First-principles data

* CrRu₅ (Cm, #8), neutral ruthenium vacancy (site 2 of 5), 36-atom cell: SCAN+rVV10 N(E) within ~0.4 eV of EF 0.887 states/eV per atom
* Rb₃As₂ (C2/c, #15), (110)-oriented surface, 12.6 Å film: N12 (remark: doubtful: it includes the strain energy of another functional's geometry) surface energy 0.16 J/m²
* Nb2MoReSe8 (Pmm2), neutral Re-on-Nb antisite (site 2 of 2), 24-atom cell: r2SCAN+SOC N(E) within ~0.4 eV of EF 0.330 states/eV per atom
* Sr₄SSe₃ (P2/c, #13), neutral strontium vacancy (next to 1 S and 5 Se), 32-atom cell: HSE06 (remark: doubtful: the moment doesn't fit the electron count, so bands are partly filled on this k-mesh) theoretical width of the largest electronic gap close to EF 2.952 eV, theoretical energy gap between occupied and unoccupied states 0.000 eV, net magnetic moment of the simulation cell (spin only) 0.500 Bohr magnetons, largest atomic spin magnetic moment 0.281 Bohr magnetons
* TiCoP (Pnma, #62), (001)-oriented surface, 6.8 Å film: PET-OMAD-S (machine-learned potential) surface energy 2.74 J/m²
* Y₂VPO₈ (I4̄m2, #119): GW (G0W0 from r2SCAN) theoretical width of the largest electronic gap close to EF 5.866 eV, theoretical energy gap between occupied and unoccupied states 5.866 eV
* MgY₂F₈ (C2/m, #12), (001)-oriented surface, 12.9 Å film: SevenNet-0 (machine-learned potential) surface energy 0.64 J/m²
* InAl₂C (C2/m, #12): r²SCAN bulk modulus B 104 GPa
* NbWCN (Cm, #8), neutral nitrogen vacancy (next to 1 Nb and 5 W), 24-atom cell, from the pure elements: r²SCAN defect formation enthalpy ΔHf 4.06 eV
* RbZn₄P₃ (R3̄m, #166), carbon dopant on a phosphorus site (4-fold site), 1 in 12: r²SCAN (remark: doubtful) net magnetic moment of the simulation cell (spin only) 0.485 Bohr magnetons, largest atomic spin magnetic moment 0.047 Bohr magnetons
* Mg₂BeCdS₄ (R3m, #160), manganese dopant on a cadmium site (site 1 of 2), 1 in 6: r2SCAN+rVV10 net magnetic moment of the simulation cell (spin only) 5 Bohr magnetons, largest atomic spin magnetic moment 4.290 Bohr magnetons
* Zr₂TiV₆Mn₃ (Immm, #71): HSE06 theoretical energy gap 0.00 eV
* InGaAlP₃ (P2₁, #4), neutral phosphorus vacancy (next to 1 Al, 2 Ga and 1 In), 24-atom cell, from the pure elements: LDA (remark: doubtful: it includes the strain energy of another functional's geometry) defect formation enthalpy ΔHf 3.22 eV
* GeTe, neutral Ge-on-Te antisite in a sheet, 36-atom cell, Ge-rich: WC (remark: doubtful: it includes the strain energy of another functional's geometry) defect formation enthalpy ΔHf 1.27 eV
* Cd₆SSe₄Te (Cm, #8), neutral hydrogen at an interstitial site, 36-atom cell, from the pure elements: PET-OMAD-S (machine-learned potential) defect formation enthalpy ΔHf 0.86 eV
* Cs₂TiClBr₅ (I4mm, #107), (100)-oriented surface, 11.2 Å film: HISS+SOC theoretical Eg^dir 3.139 eV